Ta5B3C [P63/mcm] / r2SCAN / theoretical bandgap: 0.00 eV
Rb3CuO3 [P63/m] / r2SCAN / ρ: 3.85 g/cm^3 / E_compound − E_competing phases: 22 meV atom⁻¹ / cohesive energy of the solid: 3.22 eV per atom
ScNi2Zn2Ge [P6/mmm] / PBE / magnetic moment: 0.00 Bohr magnetons per atom
BaTe3 [P-421m] / HSE06 / theoretical bandgap: 1.52 eV